Crystal & Space group & System & Functional & Remark & Result \\
\hline
reaction TiHCpCl2* + H* → TiCpCl2* + H2* on Al-terminated γ-TiAl(110) & - & - & optB88-vdW//rev-vdW-DF2 & this method puts whole depositions too far uphill & reaction energy at infinite separation of the adsorbed species 0.80 eV \\
amorphous SiO$_2$ with 4.1×10¹⁴ OH/cm² & - & HfCl4 adsorbed on a full inhibitor layer of 2,2,6,6-tetramethyl-3,5-heptanedione (enol) (bound by Hthd + OH* → C11H19O2* + H2O; 1.4 per nm²), 1.45 nm² cell & transition-state theory on r2SCAN+rVV10 & not checked against measurements; one patch of a glass that a learned potential made; the reference layer relaxed to a lower form; the slab has a lower form; with estimated vibrations & Arrhenius activation energy of molecular desorption at 250 °C 1.01 eV; log10(ν$_{des}$ / s⁻¹) for desorption of the intact molecule at 250 °C 18.2; decadic logarithm of the molecular desorption rate constant in s⁻¹ at 150 °C 6.1; decadic logarithm of the molecular desorption rate constant in s⁻¹ at 250 °C 8.4; decadic logarithm of the molecular desorption rate constant in s⁻¹ at 350 °C 10.0 \\
Cu (copper) & No. 225 & foreign Mo atom on the (111) crystal face, unreconstructed, with the B step (close-packed, with a triangular microfacet), on the vicinal (332) surface with terraces 11.7 Å wide, one Mo per 7.6 Å of step & PBEsol & not checked against measurements & energetic preference for the best step site over the best terrace site (positive for accumulation at steps) 0.40 eV; change in step energy per unit length on moving Mo from the terrace to the step -53 meV/Å; log10 enrichment factor of the preferred step site over the preferred terrace site from dilute-limit Boltzmann statistics at 25 °C 6.8; log10 enrichment factor of the preferred step site over the preferred terrace site from dilute-limit Boltzmann statistics at 200 °C 4.3; log10 enrichment factor of the preferred step site over the preferred terrace site from dilute-limit Boltzmann statistics at 400 °C 3.0 \\
isolated system of one neutral nickel atom and one neutral niobium atom & - & lowest electronic state found, head-on collision, by centre-of-mass energy & scalar-relativistic LDA & not checked against measurements & minimum internuclear distance at a collision energy of 1000 eV 0.600 Å; minimum internuclear distance at a collision energy of 3000 eV 0.4208 Å \\
hafnon (hafnium silicate) & - & N-vacancy pair (N$_{\mathrm{O}}$–V$_{\mathrm{O}}$), charge 0, spin 1/2, about Cs symmetry, nucleus: Hf with 6 O at 2.05 to 2.26 Å and 1 N at 2.11 Å, 3.05 Å from the atom with the most spin & r2SCAN on HSE06 geometries & this charge is never the stable one & N↑ − N↓ in the atom's Voronoi cell 0.032 electrons \\
the (31-41) twin boundary in hcp Ti & - & - & PBEsol + Landauer transport & the same calculation in r2SCAN missed its lab check; may depend on the cell's size; its magnetic state is unsure & specific resistance 2.71 fΩ m²; mean electron reflectance 63.0 %; G/A (Landauer) 0.2326 ×10¹⁵ S/m² \\
ion-pair production in the gas phase (e + C$_2$F$_5$ → C$_2$F$_4$⁺ + F⁻ + e) & - & parent molecule: pentafluoroethyl radical & PBE0-D3(BJ)//ωB97X-D3(BJ) & not checked against measurements & thermochemical onset at 0 K 9.63 eV \\
amorphous SiO2 between TiN(001) electrodes with 1.7 more O per nm² & - & N atom (bonded to 1 Si at 1.71 Å and 5 Ti at 2.19 to 2.68 Å; 0.5 Å outside the electrode's outer plane) in a stack & r2SCAN ΔSCF & atoms' shifts narrowly missed their lab check; one small model of the interface & N 1s binding energy relative to the Fermi level, calibrated to one measured line 397.33 eV; shift in N 1s binding energy from its average over the electrode's interior nitrogen atoms 0.11 eV \\